First-principles data

compound & method & remark & activation barrier from the adsorbed reactant [eV] \\
\hline
reaction MoH2(Cp)* → MoH2* + (Cp)* on Si-terminated Mo3Si(110) & optB88-vdW//rev-vdW-DF2 & the same calculation in rev-vdW-DF2 missed its lab check & 2.27 \\